Calculated properties

RPBE on rescaled r2SCAN geometries run on CuAl₂ (copper dialuminide) (#140), unsupported 3.11-nm-thick nanosheet with (110) faces, made, 29 atomic layers, both faces Al-terminated and cut 1.35 Å above the next Al layer, with 4.9 F atoms/nm² adsorbed in an ordered layer on the top face, 300 K, current along [001] (remark: not checked against measurements) finished: ballistic conductance per width (Fermi level shifted by -0.2 eV) = 27.1 G₀/nm, ballistic conductance per width (Fermi level shifted by -0.1 eV) = 27.8 G₀/nm, ballistic conductance per width (Fermi level shifted by +0.1 eV) = 27.8 G₀/nm, ballistic conductance per width (Fermi level shifted by +0.2 eV) = 26.2 G₀/nm
PBEsol + non-self-consistent spin-orbit coupling on rescaled r2SCAN geometries run on W₂N (ditungsten nitride) (#141), unsupported 0.75-nm-thick nanosheet with (101) faces, made, 12 atomic layers, both faces W-terminated and cut 0.94 Å above the next N/W layer, 300 K, current along [010] (remark: not checked against measurements; functionals differ widely on its moments) finished: ballistic conductance per width = 5.18 G₀/nm, ballistic conductance per cross-sectional area = 0.534 ×10¹⁵ S/m², ratio to the bulk's ballistic conductance per area = 0.601, ratio to the bulk's conductivity (at the same constant relaxation time) = 0.411